Calculated properties

gallium mononitride, As–vacancy complex (As_N–Vac_N), net magnetization 1 μB (q = 0), 0 μB (q = -1); DD-r²SCAN + one-dimensional multiphonon theory with HSE06 coupling (remark: such values missed their lab check badly, and real capture can be far faster); electron-capture cross section of the 0 charge state at 300 K, direct multiphonon process: 1.3e-15 cm²
substrate-free HfO2 film with a thickness of 8 cation layers, cut parallel to the (011) plane of the polar Pca21 crystal, polar axis c, Δn(O²⁻) = +1 at the positive face and −1 at the negative face per 37 Å² cell; r²SCAN+rVV10 (remark: not checked against measurements; the bare film is only metastable; it may have no barrier to the lower form; only metastable); change in ionization potential relative to the bare film (from the bulk VBM, averaged over both surfaces): 0.17 eV
surface Cl-transfer reaction between Al(CH3CH(CH2)CH3)3* and CuCl* yielding Al(CH3CH(CH2)CH3)3Cl* and Cu* on Al/Cu-terminated η2-CuAl(001) (b < c < a); RPBE//rev-vdW-DF2 (remark: this method puts whole depositions too far uphill; a pose with a barely broken bond is lower); ΔE of reaction with adsorbates at infinite separation: 0.26 eV
initially clean Rh(111) after adsorption of 12.1 F atoms per nm², removal of one surface atom as Rh(g), 0.75 nm² surface cell; rev-vdW-DF2//r²SCAN+rVV10 (remark: not checked against measurements; a rebuilt layer, which a real surface needn't reach; an upper bound; r2SCAN+rVV10's magnetism here may be an artefact); removal energy at the easiest site found, with any ligands taken from the surface: 6.42 eV
As2Se3 [C2/m], I on Se's site, on the 4i site with 3 As neighbours at a mean 2.58 Å; DD-RSH-CAM; distance between I and its nearest neighbor As in the +1 charge state: 2.84 Å; I dopant offset from the lattice site at q = +1: 0.31 Å; distance between I and its nearest neighbor As in the -1 charge state: 2.90 Å; I dopant offset from the lattice site at q = -1: 0.35 Å
4H-carborundum [P63mc, #186], substitutional Mg impurity at the Si site neighboring a substitutional vanadium impurity at the Si site, 4H polytype, charge 0, spin 1/2, on the hexagonal site of Si and the quasi-cubic site of Si, about C1 symmetry, nucleus: C with 3 Si at 1.82 to 1.83 Å and 1 Mg at 2.08 Å, 3.43 Å from the atom with the most spin; DFT-HSE06; principal ¹³C hyperfine coupling constant of smallest magnitude: 0.83 MHz; ¹³C hyperfine principal value A_2 (intermediate in magnitude): 0.91 MHz; A(¹³C) principal value (largest in magnitude): 47.2 MHz; core-polarization contribution to the ¹³C isotropic hyperfine coupling constant: -17.7 MHz
dissociative electron attachment to gas-phase Co(CO)2(NO)(py) yielding Co(CO)2(NO)⁻ and pyridine, py: pyridine; PBE0-D3(BJ)//ωB97X-D3(BJ) (remark: not checked against measurements); thermochemical onset at 0 K: -0.65 eV
clean c-TaN(100) with a distorted structure, F atom (bonded to Ta of the surface) of reacted CF (split into C (on N and Ta) and F (on Ta)), at a coverage of 0.65/nm²; RPBE ΔSCF on r²SCAN+rVV10 geometries (remark: its lab check passed, but had no case like this; the thin slab distorts; the surface is metastable, as it has a lower form; the slab is probably too thin, so it may be 0.4 eV off; other products may be lower); F 1s BE (vs. E_F, one-point calibration to experiment): 684.26 eV
Mn at the Σ9 (114)[1-10] symmetric tilt grain boundary in fcc Ir, substituting for Ir, 3.19 solute atoms per nm²; DFT (LDA) (remark: a lower structure may exist); Mn solute magnetic moment: 3.22 μB
Cd [P63/mmc], cleavage on the (10-10) plane, cut between atomic planes 1.71 Å apart; r²SCAN+rVV10 on r²SCAN geometries (remark: not checked against measurements; may depend on the slab's thickness); work of cleavage into two relaxed (1×1) surfaces: 1.63 J/m²
amorphous multicomponent oxide with In, Ga and Zn cations in a mole ratio of 3:1:1, In atom (bonded to 5 O and 1 H; to 6 O without the defect; 1.92 Å from the defect) at an O vacancy holding one H (charge -1; as H on metal; the missing O was bonded to 2 In and 2 Zn; nearest metals Zn at 1.9 Å, In at 2.2 Å, In at 2.3 Å, Zn at 2.3 Å and Zn at 3.0 Å); DFT-r2SCAN (remark: such values missed their lab check, which had only other elements; a learned potential made the glass; it may ionize in a larger cell; metals trap two of the electrons, and in HSE06 such forms are almost never as stable as charge +1; the sign means little, as η is near 1); ¹¹⁵In C_Q: 135 MHz; EFG asymmetry parameter η: 1
NiCl2···SiHCl3 precursor complex on the gas-phase silylation pathway to Ni(SiCl3)Cl + HCl, in the S = 1 spin state; ωB97X-D3(BJ); H–Cl distance (bond formed in the reaction): 2.95 Å; Mayer bond order (MBO) of the H–Cl bond created during the reaction: 0.00
polar orthorhombic (Pca21) Hf0.5Zr0.5O2 with Sc on 6.25% of the cation sites and P on 6.25% of the cation sites, stress-free, one quasi-random Hf14Zr14Sc2P2O64 cell; DFT-HSE06; mean static relative permittivity at constant strain: 29.9; ε_11^S (static, a = long axis): 32.4; clamped static relative permittivity along b: 29.8; static dielectric constant along the polar c axis at fixed strain: 27.6
α-cristobalite SiO2(101) with 4.9 NH2 per nm², etch step (*O)2Si(OH)2 + H2O(g) → (*O)Si(OH)3 + *OH (H2O breaking the Si-O back bond; once the site has reacted with 1 H2O), 1.63 nm² surface cell; transition-state theory on HSE06-D3(BJ)//r²SCAN+rVV10 with a CCSD(T) cluster correction (remark: r2SCAN+rVV10 missed its lab check on barriers; the surface is metastable, as it has a lower form); log10(r/s⁻¹) for barrier crossing per vacant site from the gas at 1 Torr and 25 °C: -18.9; log10(r/s⁻¹) for barrier crossing per vacant site from the gas at 1 Torr and 250 °C: -10.2; log10(r/s⁻¹) for barrier crossing per vacant site from the gas at 1 Torr and 600 °C: -5.5; common logarithm of the rate coefficient in s⁻¹ for crossing the barrier from the adsorbed state at 25 °C: -14.9; common logarithm of the rate coefficient in s⁻¹ for crossing the barrier from the adsorbed state at 250 °C: -3.4; common logarithm of the rate coefficient in s⁻¹ for crossing the barrier from the adsorbed state at 600 °C: 2.8
W substituting for Al at the coincidence interface of Al-terminated θ-CuAl2(001) with Ti(0001), preferred site, one solute per 1.08 nm², interface cell of 3:15 surface cells, relative rotation 15°, strain applied to Ti 0.1% and -3.6%; DFT-r2SCAN (remark: an idealized interface, with no sites tried inside the Ti; the partner has distorted; the host has moments that may be an artifact; the interface was relaxed in a higher electronic state); shortest W-Ti distance from the solute: 2.51 Å; shortest W-Al distance from the solute: 2.61 Å; shortest W-Cu distance from the solute: 2.76 Å; m_Hirshfeld of the W solute: 0.11 μB; volume of the Voronoi polyhedron around the W solute: 15.3 Å3
bare Ag(111), ordered monolayer of the alcohol C4H10O (R-OH → RO* + ½ H2, R = butyl), 5.56 molecules per nm², 2 per cell; rev-vdW-DF2; number of gauche defects in the tails: 0 per cell; average number of bonds to the surface: 2.5 per molecule; mean d(O_mol–Ag_surf): 2.27 Å